DFT results

crystal & symmetry & system & functional & remark & result \\
\hline
PtAl2 & Fm-3m & fluorite structure, equibiaxial tensile strain in the (100) plane, relaxed along the plane normal & r²SCAN & past the first instability in r2SCAN & strain energy (at 12% biaxial strain) 254.3 meV/atom; strain energy (at 14% biaxial strain) 338.3 meV/atom; strain energy (at 16% biaxial strain) 429.2 meV/atom; strain energy (at 18% biaxial strain) 526.3 meV/atom; strain energy (at 20% biaxial strain) 628.7 meV/atom; strain energy (at 22% biaxial strain) 734.8 meV/atom \\
WS2 & P6_3/mmc & 2H, relaxed (pure) shear in the (10-10)[-12-10] system & r2SCAN+rVV10 & - & strain energy (at 1.4% shear strain) 1.1 meV/atom; strain energy (at 3.5% shear strain) 6.8 meV/atom; strain energy (at 7% shear strain) 26.6 meV/atom; strain energy (at 10.5% shear strain) 58.3 meV/atom \\
Co & Fm-3m & in tension along [110], other stresses relaxed & GGA-PBEsol & past the first instability in PBEsol & strain energy (at 6.2% tensile strain) 30.3 meV/atom; strain energy (at 7.5% tensile strain) 40.6 meV/atom; strain energy (at 8.6% tensile strain) 50.0 meV/atom; strain energy (at 10% tensile strain) 61.7 meV/atom; strain energy (at 12.5% tensile strain) 79.7 meV/atom \\
MgF2 & P42/mnm & rutile-type structure, in shear on (001) along [010], other stresses relaxed & r²SCAN & - & strain energy (at 1.4% shear strain) 0.4 meV/atom; strain energy (at 3.5% shear strain) 2.4 meV/atom; strain energy (at 7% shear strain) 9.6 meV/atom; strain energy (at 10.5% shear strain) 21.6 meV/atom; strain energy (at 14% shear strain) 38.4 meV/atom; strain energy (at 17.5% shear strain) 59.9 meV/atom \\
NaCl & Fm-3m & under (001)[110] shear, all other stress components relaxed & r²SCAN & - & strain energy (at 1.4% shear strain) 0.2 meV/atom; strain energy (at 3.5% shear strain) 1.2 meV/atom; strain energy (at 7% shear strain) 4.6 meV/atom; strain energy (at 10.5% shear strain) 10.3 meV/atom; strain energy (at 14% shear strain) 18.2 meV/atom; strain energy (at 17.5% shear strain) 28.0 meV/atom \\
CoSi2 & Fm-3m & fluorite-type structure, in shear on (111) along [1-10], other stresses relaxed & r²SCAN & - & strain energy (at 1.4% shear strain) 0.5 meV/atom; strain energy (at 3.5% shear strain) 2.9 meV/atom; strain energy (at 7% shear strain) 11.6 meV/atom; strain energy (at 10.5% shear strain) 25.5 meV/atom \\
TiN & Fm-3m & ordered alloy with W on 1 of 8 Ti sites, neutral Ti7WN8 cell of symmetry Fm-3m, in tension along [100], other stresses relaxed & r²SCAN & - & strain energy (at 13.6% tensile strain) 189.1 meV/atom; strain energy (at 15% tensile strain) 215.3 meV/atom; strain energy (at 17.5% tensile strain) 262.7 meV/atom \\
Hf & P63/mmc & in tension along [10-10], other stresses relaxed & r²SCAN & - & strain energy (at 1% tensile strain) 1.1 meV/atom; strain energy (at 2.5% tensile strain) 6.5 meV/atom; strain energy (at 5% tensile strain) 24.7 meV/atom \\